DFT (PBE) gives Al3GaS6 (R3, #146) (remark: without LO-TO splitting) a highest-frequency Γ mode without LO–TO splitting of 385 cm⁻¹. PET-MAD-S 1.6 (machine-learned potential) gives RbYCdN2 (P-4m2) a bulk modulus K of 42 GPa.